aluminum nitride, O replacing N paired with Ti replacing Al, charge 0, spin 1, about Cs symmetry, nucleus: Al with 3 N at 1.85 to 1.88 Å and 1 O at 1.86 Å, 3.18 Å from the atom with the most spin, mean of 2 alike
functional: hybrid DFT (HSE06)
aluminum-27 nuclear quadrupole coupling eQV_zz/h: 9.62 MHz
asymmetry parameter of the electric-field-gradient (EFG) tensor: 0.42
N↑ − N↓ in the atom's Voronoi cell: 0.007 electrons
integrated s spin density inside the atomic PAW sphere: 0.001 electrons
p-projected spin magnetization within the atom's PAW sphere: 0.001 electrons
atomic d spin population ρ_d (PAW sphere): 0.001 electrons

theta-Al2O3 [C2/m], Mg on Al's site next to Mg on Al's site, charge 0, spin 1, on the Al site with 6 O at a mean 1.93 Å and the Al site with 6 O at a mean 1.93 Å, about Ci symmetry, nucleus: Al with 4 O at 1.73 to 1.82 Å, 1.82 Å from the atom with the most spin, mean of 2 alike
functional: hybrid DFT (HSE06)
aluminum-27 nuclear quadrupole coupling eQV_zz/h: 10.1 MHz
asymmetry parameter of the electric-field-gradient (EFG) tensor: 0.37
N↑ − N↓ in the atom's Voronoi cell: -0.003 electrons
integrated s spin density inside the atomic PAW sphere: -0.003 electrons
p-projected spin magnetization within the atom's PAW sphere: -0.004 electrons
atomic d spin population ρ_d (PAW sphere): 0.002 electrons